First-principles data

- Sc4PdZnGa2, (11-20) thin film, about 9 Å thick ({110} on the underlying cubic axes), with Sn for the outermost Ga: DFT-PBEsol nearest-neighbor distance averaged over all atoms 2.803 Å, distance between the outermost atomic planes 7.965 Å, distance from a substituted site to the nearest host atom in the film 2.891 Å
- Ra2AsI(11-20) [R-3m], 4.9 Å film: DFT-HSE06 nearest-neighbor distance averaged over all atoms 3.240 Å, film thickness measured between the outermost atomic centers 2.648 Å, minimum interatomic distance 3.128 Å
- Na2ThAg2Se4(0 0 1) [C2/m], 20.8 Å film: DFT-HSE06 nearest-neighbor distance averaged over all atoms 2.770 Å, film thickness measured between the outermost atomic centers 18.82 Å, minimum interatomic distance 2.605 Å
- TiTa4Mn5(1 1 0) [P4/mmm], 8.5 Å film: DFT-PBEsol nearest-neighbor distance averaged over all atoms 2.543 Å, film thickness measured between the outermost atomic centers 6.481 Å, minimum interatomic distance 2.489 Å
- CaRuCoAs2 [I-4m2], (100) surface, 4.0 Å film: DFT-PBEsol nearest-neighbor distance averaged over all atoms 2.434 Å, film thickness measured between the outermost atomic centers 3.347 Å, minimum interatomic distance 2.283 Å
- CsI4(0 0 1) [P2_1/c], 10.2 Å film: DFT-r2SCAN nearest-neighbor distance averaged over all atoms 3.090 Å, film thickness measured between the outermost atomic centers 9.050 Å, minimum interatomic distance 2.812 Å
- tin(II) sulfide (SnS) [P2_12_12_1], (0 1 0)-oriented surface, 14.8 Å film: DFT-HSE06 nearest-neighbor distance averaged over all atoms 2.555 Å, film thickness measured between the outermost atomic centers 13.37 Å, minimum interatomic distance 2.479 Å
- MgHfPt2Sb2 [I-42d], (110) surface, 8.9 Å film: DFT-r2SCAN nearest-neighbor distance averaged over all atoms 2.665 Å, film thickness measured between the outermost atomic centers 7.121 Å, minimum interatomic distance 2.563 Å
- HfSTe [Pm], atomically thin sheet, 1 layer: r²SCAN+D3(BJ) nearest-neighbor distance averaged over all atoms 2.645 Å, distance between the outermost atomic planes 3.637 Å, unit-cell parameter a 3.816 Å, lattice constant b 6.549 Å
- HgAs2(10-11) [P-3m1], 13.9 Å film: DFT-PBEsol nearest-neighbor distance averaged over all atoms 2.633 Å, film thickness measured between the outermost atomic centers 13.41 Å, minimum interatomic distance 2.484 Å
- ScAu, (110) thin film, about 14 Å thick, with Li for the outermost Sc: DFT-PBEsol nearest-neighbor distance averaged over all atoms 2.794 Å, distance between the outermost atomic planes 11.58 Å, distance from a substituted site to the nearest host atom in the film 2.905 Å
- Li2Ba2PSb [P-6m2], (11-20) surface, 4.7 Å film: DFT-HSE06 nearest-neighbor distance averaged over all atoms 2.708 Å, film thickness measured between the outermost atomic centers 2.573 Å, minimum interatomic distance 2.424 Å
- Zr4CuC2N(11-20) [R-3m], 6.6 Å film: DFT-r2SCAN nearest-neighbor distance averaged over all atoms 2.223 Å, film thickness measured between the outermost atomic centers 5.068 Å, minimum interatomic distance 2.118 Å
- InSb2Se [R3m], atomically thin sheet, 2 layers: r²SCAN+D3(BJ) nearest-neighbor distance averaged over all atoms 2.784 Å, distance between the outermost atomic planes 13.12 Å, average spacing between adjacent layers 7.874 Å
- Ag4Al5 [P-1], (100) surface, 8.1 Å film: DFT-r2SCAN nearest-neighbor distance averaged over all atoms 2.690 Å, film thickness measured between the outermost atomic centers 7.114 Å, minimum interatomic distance 2.666 Å
- SrCo4Ge6, (001) thin film, about 8 Å thick (on the ordered crystal's own axes), with Sn for the outermost Ge: DFT-PBEsol nearest-neighbor distance averaged over all atoms 2.417 Å, distance between the outermost atomic planes 8.562 Å, distance from a substituted site to the nearest host atom in the film 2.623 Å
- Ca4La(11-20) [R-3m], 7.6 Å film: DFT-r2SCAN nearest-neighbor distance averaged over all atoms 3.669 Å, film thickness measured between the outermost atomic centers 5.780 Å, minimum interatomic distance 3.090 Å
- Pd3Te2 [Cmcm], (100) surface, 7.8 Å film: DFT-r2SCAN nearest-neighbor distance averaged over all atoms 2.643 Å, film thickness measured between the outermost atomic centers 6.422 Å, minimum interatomic distance 2.595 Å
- Hf3S4Se2 [P31m], atomically thin sheet, 1 layer: HSE06+D3 nearest-neighbor distance averaged over all atoms 2.561 Å, distance between the outermost atomic planes 3.013 Å, unit-cell parameter a 6.339 Å
- lithium azide (LiN3) [C2/m], (010) surface, 11.5 Å film: DFT-HSE06 nearest-neighbor distance averaged over all atoms 1.411 Å, film thickness measured between the outermost atomic centers 10.06 Å, minimum interatomic distance 1.162 Å
- HfSnGe2O8 [Cmmm], (010) surface, 9.9 Å film: DFT-HSE06 nearest-neighbor distance averaged over all atoms 1.922 Å, film thickness measured between the outermost atomic centers 9.052 Å, minimum interatomic distance 1.824 Å
- WMo4S5Se5 [Cm], atomically thin sheet, 2 layers: r²SCAN+D3(BJ) nearest-neighbor distance averaged over all atoms 2.439 Å, distance between the outermost atomic planes 9.818 Å, average spacing between adjacent layers 6.402 Å
- AlB2-type uranium diboride(11-20), 10.7 Å film: DFT-r2SCAN nearest-neighbor distance averaged over all atoms 2.034 Å, film thickness measured between the outermost atomic centers 9.098 Å, minimum interatomic distance 1.686 Å
- CaRhN(1 1 0) [P4/mmm], 10.1 Å film: DFT-r2SCAN nearest-neighbor distance averaged over all atoms 2.084 Å, film thickness measured between the outermost atomic centers 7.581 Å, minimum interatomic distance 1.873 Å